{"compound": "SnGeSi2O8", "space_group": "Cmm2", "system": "[100] axis strained uniaxially by +2.4%", "method": "MACE-MPA-0+D3(BJ) (machine-learned potential)", "atomic volume [Å³ per atom]": 9.5}
{"compound": "Al4GeO8", "space_group": "C2/m", "system": "at the lattice parameters of Ga4GeO8", "method": "PBE", "computed smallest direct gap [eV]": 3.164}